Computed values

DFT-r2SCAN predicts that orthorhombic ScPtAl (Pnma, no. 62) has a width of the hyperbolic region of 0.00 eV and a mean interband ε″ (800–2500 nm) of 38.
DFT-r2SCAN gives Zr4Sn (Imma) a width of the hyperbolic region of 0.00 eV and a mean interband ε″ (800–2500 nm) of 49.
DFT-r2SCAN gives CaMg2Rh2 (P4/mbm) a width of the hyperbolic region of 0.00 eV and a mean interband ε″ (800–2500 nm) of 35.
r²SCAN+rVV10 predicts that rhombohedral Ca2PtGa (R3m, no. 160) has a width of the hyperbolic region of 0.00 eV and a mean interband ε″ (800–2500 nm) of 21.
DFT-r2SCAN gives hexagonal Zr4C3Sb (P6_3/mmc, no. 194) a width of the hyperbolic region of 0.00 eV and a mean interband ε″ (800–2500 nm) of 33.
DFT-r2SCAN gives tetragonal Sr2Pt4AuSi3 (P-4m2, no. 115) a width of the hyperbolic region of 0.00 eV and a mean interband ε″ (800–2500 nm) of 36.
DFT-r2SCAN gives tetragonal BaSr2Pd2 (P4/mbm, no. 127) a width of the hyperbolic region of 0.00 eV and a mean interband ε″ (800–2500 nm) of 27.
DFT-r2SCAN gives tetragonal Ta4NbMo5 (P4/mmm, no. 123) a width of the hyperbolic region of 0.00 eV and a mean interband ε″ (800–2500 nm) of 30.
DFT-r2SCAN gives Zr6IrP2 (P-62m) a width of the hyperbolic region of 0.00 eV and a mean interband ε″ (800–2500 nm) of 41.
DFT-r2SCAN predicts that orthorhombic Zr4IrN2 (Cmcm, no. 63) has a width of the hyperbolic region of 0.00 eV and a mean interband ε″ (800–2500 nm) of 39.
DFT-r2SCAN gives Ti5SbP2 (I4/mcm) a width of the hyperbolic region of 0.00 eV and a mean interband ε″ (800–2500 nm) of 42.
DFT-r2SCAN predicts that tetragonal Fe6GaAl (P4/mmm, no. 123) has a width of the hyperbolic region of 0.00 eV and a mean interband ε″ (800–2500 nm) of 48.
DFT-r2SCAN predicts that SrPdGa (P-6m2) has a width of the hyperbolic region of 0.04 eV and a mean interband ε″ (800–2500 nm) of 17.
DFT-r2SCAN gives orthorhombic Ca4PdAg3 (Pmm2, no. 25) a width of the hyperbolic region of 0.00 eV and a mean interband ε″ (800–2500 nm) of 24.
DFT-r2SCAN predicts that tetragonal Zr4RhAl (I422, no. 97) has a width of the hyperbolic region of 0.00 eV and a mean interband ε″ (800–2500 nm) of 62.
DFT-r2SCAN predicts that tetragonal Y2Pd4ZnGa3 (P-4m2, no. 115) has a width of the hyperbolic region of 0.00 eV and a mean interband ε″ (800–2500 nm) of 40.
DFT-r2SCAN predicts that Cu2PdGe (Fmmm) has a width of the hyperbolic region of 0.00 eV and a mean interband ε″ (800–2500 nm) of 34.
DFT-r2SCAN predicts that rhombohedral Y2Au4Al (R-3m, no. 166) has a width of the hyperbolic region of 0.00 eV and a mean interband ε″ (800–2500 nm) of 40.
DFT-r2SCAN gives Mg5Au (P-62m) a width of the hyperbolic region of 0.00 eV and a mean interband ε″ (800–2500 nm) of 50.
DFT-r2SCAN gives orthorhombic BaAu3P (Cmcm, no. 63) a width of the hyperbolic region of 0.00 eV and a mean interband ε″ (800–2500 nm) of 29.
DFT-r2SCAN predicts that orthorhombic CaLa3Pt2 (Pmc2_1, no. 26) has a width of the hyperbolic region of 0.00 eV and a mean interband ε″ (800–2500 nm) of 37.
DFT-r2SCAN predicts that monoclinic Ca4Mg3Ir2 (C2/m, no. 12) has a width of the hyperbolic region of 0.00 eV and a mean interband ε″ (800–2500 nm) of 32.
DFT-r2SCAN predicts that monoclinic Ti6C2O3N (C2/m, no. 12) has a width of the hyperbolic region of 0.69 eV and a mean interband ε″ (800–2500 nm) of 11.
DFT-r2SCAN predicts that CaPdZn (Pnma) has a width of the hyperbolic region of 0.00 eV and a mean interband ε″ (800–2500 nm) of 30.
DFT-r2SCAN predicts that orthorhombic RhZn2 (Pnma, no. 62) has a width of the hyperbolic region of 0.00 eV and a mean interband ε″ (800–2500 nm) of 27.
DFT-r2SCAN gives tetragonal Ba2ScO4 (I4/mmm, no. 139) a width of the hyperbolic region of 0.43 eV and a mean interband ε″ (800–2500 nm) of 5.1.
DFT-r2SCAN predicts that monoclinic Ca2AgZn2 (C2/c, no. 15) has a width of the hyperbolic region of 0.00 eV and a mean interband ε″ (800–2500 nm) of 40.
DFT-r2SCAN gives tetragonal SrPdIn5 (P4/mmm, no. 123) a width of the hyperbolic region of 0.00 eV and a mean interband ε″ (800–2500 nm) of 50.
DFT-r2SCAN gives orthorhombic Ba3Zn11 (Immm, no. 71) a width of the hyperbolic region of 0.00 eV and a mean interband ε″ (800–2500 nm) of 46.
DFT-r2SCAN gives tetragonal BaNiAuSn2 (P4/nmm, no. 129) a width of the hyperbolic region of 0.00 eV and a mean interband ε″ (800–2500 nm) of 30.
DFT-r2SCAN gives monoclinic Y8Zn2In (C2/m, no. 12) a width of the hyperbolic region of 0.00 eV and a mean interband ε″ (800–2500 nm) of 34.
DFT-r2SCAN predicts that hexagonal Cr4ZnGaC2 (P-6m2, no. 187) has a width of the hyperbolic region of 0.00 eV and a mean interband ε″ (800–2500 nm) of 37.